Computed values

We ran HSE06 on a Fe dopant on an Ag site in B11 TiAg (1 out of 16) and found that its DOS within ~0.4 eV of E_F is 0.318 states/eV per atom, its spin polarisation near the Fermi level is -4.53 %, its total magnetization of the cell is 3.012 Bohr magnetons and its largest local spin magnetic moment μ_spin is 3.208 Bohr magnetons.
We ran SOGGA11 on a Cu dopant on a Pt site in tetragonal PtPd6Ag (P4/mmm) (1 out of 4) and found that its DOS within ~0.4 eV of E_F is 1.395 states/eV per atom.